Simulation summary

HSE06 gives the Sr$_\text{Hf}$ defect in ferroelectric orthorhombic HfO$_{2}$ (N↑ − N↓ equivalent to 0 μB at q = 0 and 1 μB at q = -1) (remark: one charge is never the lowest (negative U)) an acceptor ionization energy (0/-1) of 1.30 eV and a (0/-1) CTL below the CBM of 4.79 eV.
PBEsol ΔSCF on r2SCAN geometries predicts that an Al atom (bonded to 1 F at 1.95 Å and 8 Ti at 2.72 to 3.19 Å; bonded to the added F; in the electrode's outer plane) at F on O's site (1.8 Å into the amorphous HfO2 from the electrode's outer plane) in a stack of Ti$_{3}$AlC(001)/amorphous HfO$_{2}$/Ti$_{3}$AlC(001) (remark: atoms' shifts narrowly missed their lab check; one small model of the interface; the stack's own moments are left out; the frozen core made Al's shifts 12% off in test molecules) has an Al 2p core-level shift relative to the mean binding energy inside the defect-free electrode of 0.78 eV, an initial-state Al 2p CLS vs. the mean electrode-interior line without the defect of 0.84 eV and a final-state (FS) part of the aluminum 2p photoemission shift from the average line inside the electrode before the defect is introduced of -0.06 eV.
PBEsol gives polar o-ZrO$_{2}$ with 6.25% of the cations replaced by Sr and 3.12% of the O sites left vacant as compensation (in-plane lattice fixed to the polar phase's (001) plane at -2% biaxial strain, most stable orientation of this phase, one Zr$_{30}$Sr$_{2}$O$_{62}$ special quasirandom structure) (remark: not checked against measurements) a min(a$_{pc}$, b$_{pc}$, c$_{pc}$) of 4.955 Å, a second-longest pseudocubic lattice parameter of 5.173 Å and a longest pseudocubic lattice constant of 5.306 Å.
r2SCAN+rVV10 gives Sn single atom + V_Se(top) + V_Se(bottom), nearest pair, in free-standing 1T-HfSe$_{2}$ monolayer (at its most stable site) (remark: the spin state depends on the k-mesh) a Sn magnetic moment (Hirshfeld) of 0.44 μ_B and a total magnetic moment of 2 μ_B.